{"compound": "clean β-Si3N4(0001) surface", "system": "band of the umbrella of CH3 bonded to C (mixed with the wag of CH2 bonded to C and N; 6 modes per cell) at the reacting site after the step Hf(NEtMe)4 → Hf(NEtMe)3* + NEtMe*, cell area 1.5 nm²", "method": "r2SCAN+rVV10", "remark": "not checked against measurements; the product may have lower forms", "IR intensity per cell with the field normal to the surface [km/mol]": 27}